r2SCAN predicts that cubic intermetallic Mn2CoGa (#216) (under biaxial strain of +2.4% in the (111) plane) has a density of states within about 0.2 eV of the Fermi energy of 0.410 states/eV per atom, a mean Fermi speed of 4.538 10⁵ m/s, a spin polarization P close to the Fermi level of 6.63 %, a largest local spin magnetic moment μ_spin of 3.700 Bohr magnetons, an energy difference ΔE with respect to the unstrained lattice of 14.91 meV/atom and an avg. in-plane stress (+ = tension) of 7.457 GPa.
r2SCAN gives trigonal lanthanum aluminum silicide LaAl2Si2 (#164) (lattice parameters set to MgAl2Si2 values) a density of states within about 0.2 eV of the Fermi energy of 0.318 states/eV per atom.
vdW-DF2 predicts that orthorhombic W2CSi (#44) has a density of states within about 0.2 eV of the Fermi energy of 0.250 states/eV per atom and a mean Fermi speed of 4.200 10⁵ m/s.
PBEsol gives L12-ordered AgCu3 (lattice parameters set to PdCu3 values) a density of states within about 0.2 eV of the Fermi energy of 0.322 states/eV per atom.
rMGGAC gives cubic AgIBr6 (#225) a density of states within about 0.2 eV of the Fermi energy of 0.109 states/eV per atom.
HSE12s gives trigonal zirconium nitride Zr2N (#164) a density of states within about 0.2 eV of the Fermi energy of 0.664 states/eV per atom and a mean Fermi speed of 3.263 10⁵ m/s.
MS0 predicts that monoclinic Hf4CO (#10) has a density of states within about 0.2 eV of the Fermi energy of 0.690 states/eV per atom.
LAK predicts that tetragonal intermetallic Al3Au2Zn (#123) has a density of states within about 0.2 eV of the Fermi energy of 0.253 states/eV per atom.